Computed values

At the HSE06 level, Na2InGaSe4 (sodium indium gallium selenide) in No. 10 (elements: Ga and Na) shows a minimum Ga/Na site-exchange energy of 0.70 eV.